{"compound": "Zr4FeCu3", "space_group": "P4/mmm", "system": "neutral Cu monovacancy (site 1 of 2), supercell size: 32 atoms", "method": "PBEsol", "remark": "doubtful", "total magnetic moment per cell [Bohr magnetons]": 1.612}
{"compound": "RbKLi2Se2", "space_group": "P4mm", "system": "Bi incorporated on the Se sublattice (site 2 of 2), 1 out of 8", "method": "LDA", "total magnetic moment per cell [Bohr magnetons]": 0.999, "largest atomic spin magnetic moment [Bohr magnetons]": 0.316}
{"compound": "CuZnF5", "space_group": "C2/c", "system": "O incorporated on the F sublattice (site 1 of 3), 1 out of 20", "method": "r2SCAN+D4", "remark": "not the ground state", "total magnetic moment per cell [Bohr magnetons]": 9, "largest atomic spin magnetic moment [Bohr magnetons]": 1.250}
{"compound": "In3Al5PAs7", "space_group": "R3m", "system": "neutral As monovacancy (site 1 of 7), supercell size: 48 atoms", "method": "r2SCAN", "remark": "doubtful", "total magnetic moment per cell [Bohr magnetons]": 0.333, "largest atomic spin magnetic moment [Bohr magnetons]": 0.068}